First-principles data

1. H8MgP2 (P-3m1): GGA-PBEsol computed band gap 0.0 eV
2. Co3Pt2 (C2/m): EAM (force field) volume 12 Å³ per atom